CsKMg2Sb2 (P4mm) by PET-MAD-S 1.6 (machine-learned potential) -> compression modulus 19 GPa
Ti3Sn (Pm-3m), Lu(Sn) center, substitution level 1/8 by BEEF-vdW -> DOS within ~0.4 eV of E_F 1.483 states/eV per atom